Simulation summary

At the r2SCAN+rVV10 level, the (110) surface of Ta8Os (I4/mmm) shows a vacuum work function of 4.98 eV. According to r2SCAN, the (101̄0) facet of Pm₃Er (No. 194) has a vacuum work function of 3.13 eV. According to r2SCAN, the (001) facet of Ti₂Pd₂Au (No. 63) has a vacuum work function of 4.34 eV. At the r2SCAN level, the (102) facet of KPtIn₆ (No. 123) shows a vacuum work function of 3.77 eV. According to PBEsol, the (011̄2) facet of TaCo₃Ga₂ (No. 164) has a vacuum work function of 4.75 eV. At the PBEsol level, the (001) facet of tetragonal Pt₂Si shows a vacuum work function of 5.04 eV. Experimentally, Pt2Si (I4/mmm) has a work function of 5.6 eV. According to r2SCAN+rVV10, the (100) surface of Fe5Al6 (Immm) has a vacuum work function of 4.53 eV. At the PBEsol level, the (303̄1) facet of LuCo₃Be₂ (No. 191) shows a vacuum work function of 4.20 eV. According to r2SCAN, the (111) facet of Ti₆Sn₂O (No. 139) has a vacuum work function of 4.17 eV. According to r2SCAN, the (332) facet of Hf₂Co (No. 140) has a vacuum work function of 3.92 eV. At the r2SCAN level, the (11-20) surface of Co2Al3 (P-3m1) shows a vacuum work function of 4.55 eV. At the r2SCAN+rVV10 level, the (0001) facet of InSb₂Se₄ (No. 166) shows a vacuum work function of 4.78 eV.